Computed values

SrTiO3-based perovskite alloy with 2 Ba on the Sr sublattice and 2 Hf on the Ti sublattice per 8 formula units, disorder modeled by one SQS, zero external stress, Cc space group, a ≤ b ≤ c in pseudocubic notation; DFT-LDA (remark: not checked against measurements; the cell is polar, so this may be a frozen ferroelectric's response; omits the quantum motion that keeps real SrTiO3 non-polar; includes local shifts around the defects); polarization P from ionic displacements and formal charges: 15.4 μC/cm²
rutile TiO2 with 1 Y for Ti and 1 Cl for O in 16 formula units, lowest arrangement found, stress-free, space group Cm, the ideal rutile cell's axes a ≤ b; r2SCAN+rVV10 (remark: not checked against measurements; the rutile cell can't hold a distortion that may lower it; the cell is polar, so this may be a frozen ferroelectric's response; undoped rutile TiO2 comes out much too soft; includes local shifts around the defects); polarization P from ionic displacements and formal charges: 22.2 μC/cm²
perovskite-type SrZrO3 co-doped on the Sr sublattice with 1 Bi and 1 Li per 8 formula units, min-energy config. found, stress = 0, SG Pm, axes a_pc ≤ b_pc ≤ c_pc; DFT-LDA (remark: not checked against measurements; the cell is polar, so this may be a frozen ferroelectric's response; includes local shifts around the defects); polarization P from ionic displacements and formal charges: 12.0 μC/cm²
perovskite (BaTiO3)_8 cell with 1 H inserted interstitially and Y occupying 1 of the Ti positions, most favorable arrangement found, cell and ions relaxed, space group P1, referred to pseudo-cubic axes a ≤ b ≤ c; DFT-LDA (remark: not checked against measurements; the cell is polar, so this may be a frozen ferroelectric's response; includes local shifts around the defects); polarization P from ionic displacements and formal charges: 21.9 μC/cm²
perovskite (CaTiO3)_8 cell with 1 H inserted interstitially and In occupying 1 of the Ti positions, most favorable arrangement found, cell and ions relaxed, space group P1, referred to pseudo-cubic axes a ≤ b ≤ c; DFT-LDA (remark: not checked against measurements; the cell is polar, so this may be a frozen ferroelectric's response; includes local shifts around the defects); polarization P from ionic displacements and formal charges: 8.0 μC/cm²
perovskite-type BaZrO3 co-doped on the Ba sublattice with 1 Bi and 1 Li per 8 formula units, lowest-energy configuration found, zero stress, space group P4mm, pseudocubic axes with a ≤ b ≤ c; r2SCAN+rVV10 (remark: not checked against measurements; the cell is polar, so this may be a frozen ferroelectric's response; includes local shifts around the defects); polarization P from ionic displacements and formal charges: 21.9 μC/cm²
perovskite BaZrO3 with 1 Si for Zr in 8 formula units, stress-free, space group P1, pseudocubic axes a ≤ b ≤ c; GGA-PBEsol (remark: not checked against measurements; functionals disagree on how polar it is; the cell is polar, so this may be a frozen ferroelectric's response; its symmetry isn't settled; includes local shifts around the defects); polarization P from ionic displacements and formal charges: 4.7 μC/cm²
Ruddlesden-Popper Sr4Ti3O10 with 4 Ba for Sr in 2 formula units, lowest arrangement found, stress-free, space group I4/mmm, the ideal Ruddlesden-Popper cell's axes a ≤ b; DFT-LDA (remark: not checked against measurements; functionals disagree on whether it's polar; includes local shifts around the defects); polarization P from ionic displacements and formal charges: 0.0 μC/cm²
(La, Na) co-doped Ruddlesden-Popper Sr5Ti4O13 (1 La and 1 Na on Sr sites per 2 formula units), lowest-energy arrangement found, stress-free, space group C2, axes of the ideal Ruddlesden-Popper cell with a ≤ b; DFT-LDA (remark: not checked against measurements; functionals disagree on whether it's polar; the cell is polar, so this may be a frozen ferroelectric's response; its symmetry isn't settled; includes local shifts around the defects); polarization P from ionic displacements and formal charges: 6.2 μC/cm²
perovskite SrZrO3 supercell of 8 formula units with 1 Sr removed and 2 H added interstitially, min-energy config. found, stress = 0, SG Pm, axes a_pc ≤ b_pc ≤ c_pc; DFT-LDA (remark: not checked against measurements; the cell is polar, so this may be a frozen ferroelectric's response; includes local shifts around the defects); polarization P from ionic displacements and formal charges: 7.9 μC/cm²
periodic (001) heterostructure of alternating SrTiO3 and SrHfO3 perovskite layers, 1 then 3 cation planes, unstressed, s.g. Pc, a ≤ b in pseudocubic axes; GGA-PBEsol (remark: not checked against measurements; the cell is polar, so this may be a frozen ferroelectric's response; omits the quantum motion that keeps real SrTiO3 non-polar); polarization P from ionic displacements and formal charges: 7.5 μC/cm²
anatase-phase TiO2 in which 2 Y and 1 W replace Ti atoms in a cell of 16 formula units, lowest-energy config. found, stress σ = 0, s.g. P1, ideal anatase axes a ≤ b; r2SCAN+rVV10 (remark: not checked against measurements; the cell is polar, so this may be a frozen ferroelectric's response; includes local shifts around the defects); polarization P from ionic displacements and formal charges: 6.9 μC/cm²
a (110) superlattice of perovskite SrZrO3 and BaZrO3, 1 and 1 cation planes in turn, stress-free, space group P42mc, pseudocubic axes a ≤ b; DFT-LDA (remark: not checked against measurements; functionals disagree on whether it's polar; the cell is polar, so this may be a frozen ferroelectric's response); polarization P from ionic displacements and formal charges: 4.6 μC/cm²
Ca-doped rock-salt BaO (2 Ca replacing Ba in 16 formula units), one quasi-random cell, stress-free, space group Fmmm, pseudocubic axes a ≤ b ≤ c; r2SCAN+rVV10 (remark: not checked against measurements; functionals disagree on whether it's polar; its symmetry isn't settled; includes local shifts around the defects); polarization P from ionic displacements and formal charges: 0.0 μC/cm²
periodic (110) heterostructure of alternating BaTiO3 and CaTiO3 perovskite layers, 1 and 1 cation planes in turn, stress-free, space group Amm2, pseudocubic axes a ≤ b; GGA-PBEsol (remark: not checked against measurements; functionals give different forms of the perovskite cell; the cell is polar, so this may be a frozen ferroelectric's response); polarization P from ionic displacements and formal charges: 56.2 μC/cm²
BaTiO3-based perovskite alloy with 1 La on the Ba sublattice and 1 Sc on the Ti sublattice per 8 formula units, one quasi-random supercell, stress: none, space group: R3m, pseudocubic axes: a ≤ b ≤ c; r2SCAN+rVV10 (remark: not checked against measurements; the cell is polar, so this may be a frozen ferroelectric's response; includes local shifts around the defects); polarization P from ionic displacements and formal charges: 20.7 μC/cm²
rutile TiO2 with 3 Ta for Ti and 1 Li for Ti in 16 formula units, lowest arrangement found, stress-free, space group Cm, the ideal rutile cell's axes a ≤ b; r2SCAN+rVV10 (remark: not checked against measurements; the rutile cell can't hold a distortion that may lower it; functionals disagree on how polar it is; the cell is polar, so this may be a frozen ferroelectric's response; undoped rutile TiO2 comes out much too soft; includes local shifts around the defects); polarization P from ionic displacements and formal charges: 3.6 μC/cm²
a (101) superlattice of rutile TiO2 and ZrO2, 1 and 3 cation planes in turn, stress-free, space group Pc, the ideal rutile cell's axes; r2SCAN+rVV10 (remark: not checked against measurements; the cell is polar, so this may be a frozen ferroelectric's response; undoped rutile TiO2 comes out much too soft); polarization P from ionic displacements and formal charges: 8.6 μC/cm²
TiO2 rutile with mixed substitutional and interstitial Zn doping (1 Ti-site Zn and 1 Zn_i per 8 f.u.), lowest-energy configuration found, relaxed to zero stress, space group P1, parent rutile axes with a ≤ b; GGA-PBEsol (remark: not checked against measurements; functionals give different forms of the rutile cell; functionals disagree on whether it's polar; the cell is polar, so this may be a frozen ferroelectric's response; undoped rutile TiO2 comes out much too soft; includes local shifts around the defects); polarization P from ionic displacements and formal charges: 14.7 μC/cm²